First-principles data

## bare monoclinic HfO2(001), etch step CF4(g) → CF3 (on 1 Hf and 1 O) + F (on 2 Hf) (CF4 breaking its C-F bond), 1.06 nm² cell
transition-state theory on r²SCAN+rVV10 results
remark: not checked against measurements; the surface is metastable, as it has a lower form
log10 of the pseudo-first-order rate constant in s⁻¹ per free site, from the gas at 1 Torr and 25 °C: -17.3
log10 of the pseudo-first-order rate constant in s⁻¹ per free site, from the gas at 1 Torr and 250 °C: -9.0
log10 of the pseudo-first-order rate constant in s⁻¹ per free site, from the gas at 1 Torr and 600 °C: -4.4
log10 of the kinetic constant in s⁻¹ for the adsorbed molecule passing over the barrier at 25 °C: -12.7
log10 of the kinetic constant in s⁻¹ for the adsorbed molecule passing over the barrier at 250 °C: -2.0
log10 of the kinetic constant in s⁻¹ for the adsorbed molecule passing over the barrier at 600 °C: 3.6

## amorphous SiO2 at a free-OH density of 1.4 nm⁻², ligand transfer O* + SO2Cl2 → O-SO2Cl* + Cl*, which hands Cl to a top Si atom (originally bonded to 4 O), 1.45 nm² cell
transition-state theory on HSE06-D3(BJ)//r²SCAN+rVV10 results
remark: not checked against measurements; one patch of a glass that a learned potential made; the site is in a strained three-membered ring; the surface is metastable, as it has a lower form
log10 of the pseudo-first-order rate constant in s⁻¹ per free site, from the gas at 1 Torr and 150 °C: -20.7
log10 of the pseudo-first-order rate constant in s⁻¹ per free site, from the gas at 1 Torr and 250 °C: -16.6
log10 of the pseudo-first-order rate constant in s⁻¹ per free site, from the gas at 1 Torr and 350 °C: -13.9
log10 of the kinetic constant in s⁻¹ for the adsorbed molecule passing over the barrier at 150 °C: -16.5
log10 of the kinetic constant in s⁻¹ for the adsorbed molecule passing over the barrier at 250 °C: -11.1
log10 of the kinetic constant in s⁻¹ for the adsorbed molecule passing over the barrier at 350 °C: -7.3

## otherwise H-passivated Si(001)-2×1 surface, reaction SiCl4(g) → SiCl3* + Cl* (dissociative adsorption) at the two atoms of one dimer (bare Si and bare Si), 2.36 nm² cell
transition-state theory on HSE06-D3(BJ)//r²SCAN+rVV10 results
remark: r2SCAN+rVV10 missed its lab check on barriers
lg(r/s⁻¹) per free surface site, gas → TS, 1 Torr, 400 °C: 2.8
lg(r/s⁻¹) per free surface site, gas → TS, 1 Torr, 600 °C: 2.6
lg(r/s⁻¹) per free surface site, gas → TS, 1 Torr, 800 °C: 2.5
lg(r/s⁻¹) per free surface site, gas → TS, 1 Torr, 1000 °C: 2.5
log10[k(400 °C)/s⁻¹], starting from the adsorbed state: 9.8
log10[k(600 °C)/s⁻¹], starting from the adsorbed state: 10.3

## H-covered Si(001)-2×1, reaction SnCl4(g) + H* → SnCl3* + HCl(g) (exchange with a surface group; the two bonds swap partners) at a surface Ge atom next to Si, 2.36 nm² cell
transition-state theory on ωB97M-V//r²SCAN+rVV10 with a CCSD(T) cluster correction results
remark: not checked against measurements; a lower path may exist
lg(r/s⁻¹) per free surface site, gas → TS, 1 Torr, 400 °C: -6.5
lg(r/s⁻¹) per free surface site, gas → TS, 1 Torr, 600 °C: -4.4
lg(r/s⁻¹) per free surface site, gas → TS, 1 Torr, 800 °C: -3.1
lg(r/s⁻¹) per free surface site, gas → TS, 1 Torr, 1000 °C: -2.2
log10[k(400 °C)/s⁻¹], starting from the adsorbed state: 1.6
log10[k(600 °C)/s⁻¹], starting from the adsorbed state: 4.3

## α-AlF3(01-12) at its fivefold site, ligand transfer F* + SiCl4 → Cl* + SiFCl3, which hands Cl to a top Al atom (originally bonded to 5 F), 1.92 nm² cell
transition-state theory on r²SCAN+rVV10 results
remark: this method missed its lab check on barriers; the products lie above the transition state
log10 of the pseudo-first-order rate constant in s⁻¹ per free site, from the gas at 1 Torr and 150 °C: 4.5
log10 of the pseudo-first-order rate constant in s⁻¹ per free site, from the gas at 1 Torr and 250 °C: 3.7
log10 of the pseudo-first-order rate constant in s⁻¹ per free site, from the gas at 1 Torr and 350 °C: 3.2
log10 of the kinetic constant in s⁻¹ for the adsorbed molecule passing over the barrier at 150 °C: 8.6
log10 of the kinetic constant in s⁻¹ for the adsorbed molecule passing over the barrier at 250 °C: 9.2
log10 of the kinetic constant in s⁻¹ for the adsorbed molecule passing over the barrier at 350 °C: 9.6

## clean Si0.75Ge0.25(001)-(2×1) surface, pseudomorphically strained to Si (−1.0% strain), reaction SiH3CH3(g) → SiH2CH3* + H* (dissociative adsorption; SiH2CH3 goes to the Ge atom and H to the Si atom) at the two atoms of one dimer (bare Si and bare Ge), 2.36 nm² cell
transition-state theory on rev-vdW-DF2//r²SCAN+rVV10 results
remark: r2SCAN+rVV10 missed its lab check on barriers; one random arrangement of the alloy
lg(r/s⁻¹) per free surface site, gas → TS, 1 Torr, 400 °C: 1.6
lg(r/s⁻¹) per free surface site, gas → TS, 1 Torr, 600 °C: 1.8
lg(r/s⁻¹) per free surface site, gas → TS, 1 Torr, 800 °C: 1.9
lg(r/s⁻¹) per free surface site, gas → TS, 1 Torr, 1000 °C: 2.1
log10[k(400 °C)/s⁻¹], starting from the adsorbed state: 8.5
log10[k(600 °C)/s⁻¹], starting from the adsorbed state: 9.4

## bare anatase TiO2(101), etch step SOCl2(g) → Cl (on 1 Ti) + SOCl (on 1 O and 1 Ti) (SOCl2 breaking its S-Cl bond), 1.16 nm² cell
transition-state theory on RPBE//r²SCAN+rVV10 results
remark: not checked against measurements
common logarithm of the rate in s⁻¹ per empty site for crossing the barrier from the gas at 1 Torr and 25 °C: -17.0
common logarithm of the rate in s⁻¹ per empty site for crossing the barrier from the gas at 1 Torr and 250 °C: -9.7
common logarithm of the rate in s⁻¹ per empty site for crossing the barrier from the gas at 1 Torr and 600 °C: -5.5

## Ge(100)-(2×1), with one H on each dimer atom, reaction Ge-H* + HfCl4 → Ge-Cl* + HfHCl3 (ligand's swap with surface hydrogen), 1.28 nm² cell
transition-state theory on RPBE//r²SCAN+rVV10 results
remark: not checked against measurements; the products lie above the transition state
lg(r/s⁻¹) per free surface site, gas → TS, 1 Torr, 100 °C: -19.8
lg(r/s⁻¹) per free surface site, gas → TS, 1 Torr, 200 °C: -15.5
lg(r/s⁻¹) per free surface site, gas → TS, 1 Torr, 300 °C: -12.6
lg(r/s⁻¹) per free surface site, gas → TS, 1 Torr, 400 °C: -10.6